## NaEr(PO4)F (C2/m)
r²SCAN results
Na a-axis RMS displacement at 298 K: 0.174 angstrom
rms displacement of Na along the b axis at 298 K: 0.106 angstrom
rms vibrational amplitude of sodium in the c direction at 298 K: 0.130 angstrom
Er a-axis RMS displacement at 298 K: 0.063 angstrom
rms displacement of Er along the b axis at 298 K: 0.061 angstrom
rms vibrational amplitude of erbium in the c direction at 298 K: 0.064 angstrom

## CdCrO$_{4}$ (Cmcm, orthorhombic)
r²SCAN results
O a-axis RMS displacement at 298 K: 0.116 angstrom
rms displacement of O along the b axis at 298 K: 0.124 angstrom
rms vibrational amplitude of oxygen in the c direction at 298 K: 0.121 angstrom

## alpha-LiNH2 (I-4)
r²SCAN results
rms vibrational amplitude of lithium in the c direction at 298 K: 0.137 angstrom
rms displacement of Li perpendicular to c at 298 K: 0.138 angstrom
rms vibrational amplitude of nitrogen in the c direction at 298 K: 0.128 angstrom
rms displacement of N perpendicular to c at 298 K: 0.125 angstrom
rms vibrational amplitude of hydrogen in the c direction at 298 K: 0.243 angstrom
rms displacement of H perpendicular to c at 298 K: 0.229 angstrom

## Ba$_{4}$Mn$_{3}$ScO$_{12}$ (R$\bar{3}$m, rhombohedral)
r2SCAN+U results
rms vibrational amplitude of oxygen in the c direction at 298 K: 0.086 angstrom
rms displacement of O perpendicular to c at 298 K: 0.084 angstrom

## K$_{2}$ZnH$_{4}$ (Pnma, orthorhombic)
r²SCAN results
H a-axis RMS displacement at 298 K: 0.209 angstrom
rms displacement of H along the b axis at 298 K: 0.217 angstrom
rms vibrational amplitude of hydrogen in the c direction at 298 K: 0.219 angstrom

## Ba$_{2}$VO(PO$_{4}$)$_{2}$ (C2/c, monoclinic)
r2SCAN+U results
Ba a-axis RMS displacement at 298 K: 0.098 angstrom
rms displacement of Ba along the b axis at 298 K: 0.098 angstrom
rms vibrational amplitude of barium in the c direction at 298 K: 0.094 angstrom
V a-axis RMS displacement at 298 K: 0.073 angstrom
rms displacement of V along the b axis at 298 K: 0.096 angstrom
rms vibrational amplitude of vanadium in the c direction at 298 K: 0.075 angstrom

## BaCaGe (P4/nmm)
r²SCAN results
rms vibrational amplitude of barium in the c direction at 298 K: 0.119 angstrom
rms displacement of Ba perpendicular to c at 298 K: 0.162 angstrom
rms vibrational amplitude of calcium in the c direction at 298 K: 0.126 angstrom
rms displacement of Ca perpendicular to c at 298 K: 0.107 angstrom
rms vibrational amplitude of germanium in the c direction at 298 K: 0.109 angstrom
rms displacement of Ge perpendicular to c at 298 K: 0.116 angstrom

## CuNb3O8 (P21/c)
r²SCAN results
Cu a-axis RMS displacement at 298 K: 0.124 angstrom
rms displacement of Cu along the b axis at 298 K: 0.097 angstrom
rms vibrational amplitude of copper in the c direction at 298 K: 0.111 angstrom
Nb a-axis RMS displacement at 298 K: 0.070 angstrom
rms displacement of Nb along the b axis at 298 K: 0.068 angstrom
rms vibrational amplitude of niobium in the c direction at 298 K: 0.070 angstrom

## CaZn2 (P63/mmc)
r²SCAN results
rms vibrational amplitude of calcium in the c direction at 298 K: 0.103 angstrom
rms displacement of Ca perpendicular to c at 298 K: 0.099 angstrom
rms vibrational amplitude of zinc in the c direction at 298 K: 0.102 angstrom
rms displacement of Zn perpendicular to c at 298 K: 0.112 angstrom

## Ag$_{3}$P$_{11}$ (Cm, monoclinic)
r²SCAN results
Ag a-axis RMS displacement at 298 K: 0.129 angstrom
rms displacement of Ag along the b axis at 298 K: 0.113 angstrom
rms vibrational amplitude of silver in the c direction at 298 K: 0.132 angstrom
P a-axis RMS displacement at 298 K: 0.084 angstrom
rms displacement of P along the b axis at 298 K: 0.092 angstrom
rms vibrational amplitude of phosphorus in the c direction at 298 K: 0.092 angstrom

## Pd$_{2}$In$_{3}$ (P$\bar{3}$m1, trigonal)
r²SCAN results
rms vibrational amplitude of palladium in the c direction at 298 K: 0.085 angstrom
rms displacement of Pd perpendicular to c at 298 K: 0.094 angstrom
rms vibrational amplitude of indium in the c direction at 298 K: 0.092 angstrom
rms displacement of In perpendicular to c at 298 K: 0.095 angstrom

## Fe$_{2}$P$_{2}$O$_{7}$ (P2$_{1}$/c, monoclinic)
r2SCAN+U results
Fe a-axis RMS displacement at 298 K: 0.091 angstrom
rms displacement of Fe along the b axis at 298 K: 0.076 angstrom
rms vibrational amplitude of iron in the c direction at 298 K: 0.087 angstrom
P a-axis RMS displacement at 298 K: 0.070 angstrom
rms displacement of P along the b axis at 298 K: 0.066 angstrom
rms vibrational amplitude of phosphorus in the c direction at 298 K: 0.079 angstrom